{"formula": "the reaction Al(CH3)3Cl* → Al(CH3)3* + Cl* on Rh(211)", "xc": "harmonic transition-state theory on r²SCAN+rVV10//rev-vdW-DF2", "remark": "the same calculation in rev-vdW-DF2 missed its lab check on barriers; a pose with a barely broken bond is lower; the saddle is mainly another motion than the bond's breaking; the slab's lower magnetic state isn't used; further bonds break past the saddle", "log10 of the forward rate constant in s⁻¹ (200 °C)": 10.6, "log10 of the forward rate constant in s⁻¹ (300 °C)": 11.0, "log10 of the forward rate constant in s⁻¹ (400 °C)": 11.3}
{"formula": "*CH3C(C)NC → *CH2C(C)NC + *H on the Co/Si-terminated CoSi(100) facet", "xc": "harmonic transition-state theory on r²SCAN+rVV10//rev-vdW-DF2", "remark": "the same calculation in rev-vdW-DF2 missed its lab check on barriers; the slab's lower magnetic state isn't used", "log10 of the forward rate constant in s⁻¹ (200 °C)": 7.7, "log10 of the forward rate constant in s⁻¹ (300 °C)": 8.6, "log10 of the forward rate constant in s⁻¹ (400 °C)": 9.2, "log10 of the backward rate constant in s⁻¹ (300 °C, per site at unit coverages)": 9.6}